Computed values

compound, space group, system, functional, remark, result
clean platinum (111) surface, -, "MoCl5 adsorbed on a full inhibitor layer of (dimethylamino)trimethylsilane (bound by SiMe3(NMe2) → SiC5H14N* + ½ H2; 1.8 per nm²), 1.67 nm² cell", transition-state theory on r2SCAN+rVV10, "not checked against measurements; the inhibitors move aside, over an unknown barrier; with estimated vibrations", "Arrhenius E_a for molecular desorption at 400 °C 2.06 eV; log10 of the pre-exponential for desorption of the adsorbed molecule without reaction, in s⁻¹, at 400 °C 18.2; common logarithm of k_des in s⁻¹ for the molecularly adsorbed species leaving intact at 250 °C -1.7; common logarithm of k_des in s⁻¹ for the molecularly adsorbed species leaving intact at 400 °C 2.7; common logarithm of k_des in s⁻¹ for the molecularly adsorbed species leaving intact at 550 °C 5.5"
O vacancy near the SiO2/4H-SiC(11-20) interface, -, "0.0 Å into the amorphous SiO2 from interface 1, total charge 0, reaction: Si-Si + H2 → Si-H + H-Si", HISS + transition-state theory with a kT/h prefactor, one path at one site in one model; may include a change elsewhere in the stack; not checked against measurements, "log10 of the backward rate constant in s⁻¹, including ZPE correction, at 125 °C -12.3; log10 of the backward rate constant in s⁻¹, including ZPE correction, at 400 °C -1.8"
the reaction NC(O)O* → NCO* + O* on Cu(111), -, -, rev-vdW-DF2, -, "length of the breaking C-O bond in the transition state 1.74 angstrom; rigid-slab imaginary frequency at the first-order saddle point, given as a positive number 433 cm^-1; transition-state net Bader charge of the adsorbate -1.46 e; ZPVE correction to the forward barrier height -0.04 eV"
KAu3Sn3, "Pmmn, no. 59", "r2SCAN structure, axes a < b < c", LAK, -, "specific Sharvin conductance, (111) plane 0.380 ×10¹⁵ S/m²"
periodic (101) heterostructure of rutile-structured TiO2 and ZrO2, -, "1 and 1 cation planes in turn, stress-free, space group Pc, the ideal rutile cell's axes", PBEsol, "not checked against measurements; the cell is polar, so this may be a frozen ferroelectric's response; undoped rutile TiO2 comes out much too soft", ionic polarization calculated from formal charges 16.4 μC/cm²
the gas-phase dissociative ionization e⁻ + Ni(dmap) → Ni + dmap⁺ (rearranged) + 2 e⁻, -, dmap: 1-dimethylamino-2-propoxo, B2GP-PLYP-D3(BJ)//ωB97X-D3(BJ), not checked against measurements; the double hybrid and the other functionals disagree; spin-contaminated; an electronic state is unsure, thermochemical reaction threshold ΔE(0 K) 7.44 eV
amorphous InGaO_x (In/Ga = 3/1), -, "In atom (with a share of the trapped electrons; neighbours O at 2.11, 2.15, 2.16, 2.25 and 2.35 Å; nearest metal In at 2.72 Å; 3.14 Å from the defect) at interstitial H (charge -1; as a hydroxyl; nearest metals In at 2.6 Å, In at 2.6 Å, In at 2.6 Å, In at 2.8 Å and In at 3.1 Å)", HSE06 ΔSCF on r2SCAN geometries, "not checked against measurements; a learned potential made the glass; it may ionize in a larger cell; metals trap two of the electrons, and in HSE06 such forms are almost never as stable as charge +1; includes a lasting rearrangement of the glass; without the cell's charged background, about 0.2 eV higher per unit of positive charge", ΔBE(In 3d) relative to the In mean in the defect-free film -1.05 eV
B31 NiSi, -, "r2SCAN structure, axes b < a < c", HSE06 + Boltzmann transport with a constant relaxation time, the same calculation in r2SCAN missed its lab check on Hall coefficients for a constant mean free path, "initial slope dρ_H/dB of the ordinary Hall resistivity for B ∥ a at 295 K (negative if electron-like) 0.696 ×10⁻¹⁰ m³/C; ordinary Hall coefficient R_0 at 295 K in a weak field parallel to b (negative for electron-like carriers) -3.02 ×10⁻¹⁰ m³/C; normal Hall coefficient at 295 K in a weak magnetic field parallel to c (negative for n-type conduction) 0.857 ×10⁻¹⁰ m³/C; ordinary R_H at 295 K (low-field limit, directional average, negative if electron-like) -0.488 ×10⁻¹⁰ m³/C"
α-cristobalite SiO2(101) surface with 4.9 single silanol groups per nm², -, "O atom (in C3H9O3Si; bonded to H and O; accepting an H bond from O, donating an H bond to O) of the adsorbed product of the step O-SiMe3* + O3 → O-SiMe2(CH2-OOOH)* (earlier: SiMe3(NMe2) binds at O-H and loses NMe2 as HNMe2), coverage 0.61 per nm²", HSE06 ΔSCF on r2SCAN+rVV10 geometries, "not checked against measurements; the product may have lower forms; less sure, as electrons probably drifted into a level that the hole pulls down", ΔBE(O 1s) vs. O bonded to O in O3(g) -1.87 eV
the aqueous cleavage of the Sb-O bond of Sb(OH)2-OSb(OH)2 (a cluster model of the native oxide of a III-V compound of Sb) by acid hydrolysis with H3O⁺, -, "3 further explicit waters, etchant at 1 mol/L, associative path", PBE0-D3(BJ)/SMD//B3LYP-D4, "this method missed its lab check; the change with temperature is unreliable; probably too high, as the hydronium must stay beside the bond", base-10 logarithm of the per-bond Eyring rate in s⁻¹ at 80 °C and an etchant concentration of 1 mol L⁻¹ 8.6; base-10 logarithm of the per-bond Eyring rate in s⁻¹ at 160 °C and an etchant concentration of 1 mol L⁻¹ 7.4
"Al single atom on pristine 1H-phase WS2 monolayer, free-standing", -, where it lands, r2SCAN+rVV10, this method missed its lab check, magnitude of z relative to the sheet midplane 3.34 angstrom
bare Ru(0001), -, "C atom (in CO; bonded to O, and to 3 Ru of the surface) of the adsorbed product of the step Ru(dmbd)(CO)3 → Ru(dmbd)(CO)2* + CO* (dmbd = 2,3-dimethylbutadiene), coverage 0.99 per nm²", PBEsol ΔSCF on r2SCAN+rVV10 geometries, "its lab check passed, but had no case like this; the product may have lower forms", Fermi-referenced C 1s XPS binding energy calibrated to a single measured peak 285.15 eV